Computed values

compound  system  functional  remark  result
CH2C(O)CHC(O)O* + O* -> CHC(O)CHC(O)O* + OH* on Rh (100)  -  rev-vdW-DF2  this method missed its lab check  E_a relative to separately adsorbed reactants 1.34 eV
a-In2O3  O atom (bonded to 3 In; 3.27 Å from the defect) (the higher in coupling of 2 such) at interstitial H (charge -1; as a hydroxyl; nearest metals In at 2.7 Å, In at 2.8 Å, In at 2.9 Å, In at 3.2 Å and In at 3.7 Å)  DFT-r2SCAN  such values missed their lab check; a learned potential made the glass; metals trap two of the electrons, and in HSE06 such forms are almost never as stable as charge +1  ¹⁷O quadrupolar coupling constant C_Q 6.24 MHz; quadrupole asymmetry parameter η 0.13